DFT results

r2SCAN run on amorphous Ga2O3 (a-Ga2O3), Ga atom (with a share of the trapped electrons; neighbours O at 1.87, 1.89 and 1.92 Å; nearest metal Ga at 2.46 Å; 1.53 Å from the defect) at an O vacancy (charge 0; the missing O was bonded to 3 Ga; nearest metals Ga at 1.4 Å, Ga at 1.5 Å, Ga at 2.8 Å, Ga at 3.2 Å and Ga at 3.3 Å) (remark: not checked against measurements; a learned potential made the glass; with the core hole its sign may differ) finished: initial-state Ga 1s core-level shift (CLS) from the mean Ga binding energy in the defect-free film = -0.16 eV, initial-state Ga 1s core-level shift (CLS) from the same atom's binding energy in the pristine structure = 0.09 eV